compound; symmetry; case; functional; remark; result
PdNiSi2; Pmn21; (100)-oriented surface, film thickness 5.1 Å; DFT (PBE); doubtful; density of electronic states g(E) within roughly 0.2 eV on either side of the Fermi level 0.373 states/eV per atom
CsCl-type NiMn; -; (110)-oriented surface, film thickness 10.1 Å; DFT (PBE); -; "density of electronic states g(E) within roughly 0.2 eV on either side of the Fermi level 0.604 states/eV per atom; electron spin polarization in an energy window around E_F -26.96 %; maximum site-projected spin moment 3.568 μB"
ZrTiN; Cmmm; (010)-oriented surface, film thickness 15.4 Å; DFT (LDA); -; density of electronic states g(E) within roughly 0.2 eV on either side of the Fermi level 0.830 states/eV per atom
TaV; Cmmm; -; DFT (LDA); -; "density of electronic states g(E) within roughly 0.2 eV on either side of the Fermi level 1.723 states/eV per atom; average Fermi velocity 3.966 10⁵ m/s"
ZrNi; -; (001)-oriented film, ~8 Å thick; DFT (LDA); -; density of electronic states g(E) within roughly 0.2 eV on either side of the Fermi level 0.956 states/eV per atom
WC-type MoP; -; (11-20)-oriented surface, film thickness 11.2 Å; DFT (PBE); -; density of electronic states g(E) within roughly 0.2 eV on either side of the Fermi level 0.709 states/eV per atom
L12 Cu3Au; -; (111)-oriented surface, film thickness 6.6 Å; DFT (PBE); doubtful; density of electronic states g(E) within roughly 0.2 eV on either side of the Fermi level 0.503 states/eV per atom
CrPAs; C2/m; (100)-oriented surface, film thickness 3.6 Å; DFT (PBEsol); doubtful; density of electronic states g(E) within roughly 0.2 eV on either side of the Fermi level 0.823 states/eV per atom
NbTiGe2; Cmmm; (010)-oriented surface, film thickness 7.2 Å; DFT (PBE); -; density of electronic states g(E) within roughly 0.2 eV on either side of the Fermi level 0.771 states/eV per atom
In; Im-3m; -; DFT (r2SCAN); -; "density of electronic states g(E) within roughly 0.2 eV on either side of the Fermi level 0.451 states/eV per atom; average Fermi velocity 15.58 10⁵ m/s"
L11 AgSbTe2; -; -; DFT (PBEsol); -; "density of electronic states g(E) within roughly 0.2 eV on either side of the Fermi level 0.267 states/eV per atom; average Fermi velocity 7.177 10⁵ m/s"
NbSe2; P63/mmc; sheet, 2 layers; DFT (LDA); -; density of electronic states g(E) within roughly 0.2 eV on either side of the Fermi level 0.862 states/eV per atom
MoRh; P-6m2; -; DFT (PBEsol); -; "density of electronic states g(E) within roughly 0.2 eV on either side of the Fermi level 0.929 states/eV per atom; average Fermi velocity 4.926 10⁵ m/s"
Nb3WSi8; Immm; (010)-oriented surface, film thickness 12.2 Å; DFT (PBE); -; density of electronic states g(E) within roughly 0.2 eV on either side of the Fermi level 0.412 states/eV per atom
YCl; R-3m; 2D slab, 1 ML; DFT (LDA); -; density of electronic states g(E) within roughly 0.2 eV on either side of the Fermi level 1.557 states/eV per atom
TiSnS4; P2/m; 2D slab, 2 layers thick; DFT (PBEsol); doubtful; density of electronic states g(E) within roughly 0.2 eV on either side of the Fermi level 0.156 states/eV per atom
FeSe; P4/nmm; 2D slab, 2 layers thick; revPBE; doubtful; density of electronic states g(E) within roughly 0.2 eV on either side of the Fermi level 0.744 states/eV per atom
MgZr; R-3m; (11-20) surface, 10.6 Å film; DFT (LDA); -; density of electronic states g(E) within roughly 0.2 eV on either side of the Fermi level 1.004 states/eV per atom
ZrWGe2Si2; Amm2; (010)-oriented surface, film thickness 7.1 Å; DFT (PBE); -; density of electronic states g(E) within roughly 0.2 eV on either side of the Fermi level 0.691 states/eV per atom
BaNi2As2; C2/m; (001)-oriented surface, film thickness 7.8 Å; optB88-vdW; -; density of electronic states g(E) within roughly 0.2 eV on either side of the Fermi level 0.526 states/eV per atom
CuSnO2; P4mm; sheet, 1 layer; r2SCAN+SOC; doubtful; density of electronic states g(E) within roughly 0.2 eV on either side of the Fermi level 0.226 states/eV per atom
TaWMo2; Fm-3m; -; r2SCAN+SOC; -; "density of electronic states g(E) within roughly 0.2 eV on either side of the Fermi level 0.441 states/eV per atom; average Fermi velocity 7.328 10⁵ m/s"
WMoSi4; P4/mmm; (110) surface, 4.5 Å film; DFT (PBEsol); -; density of electronic states g(E) within roughly 0.2 eV on either side of the Fermi level 0.698 states/eV per atom
CsCl-type LiPb; -; (110)-oriented surface, film thickness 9.9 Å; DFT (PBE); -; density of electronic states g(E) within roughly 0.2 eV on either side of the Fermi level 0.504 states/eV per atom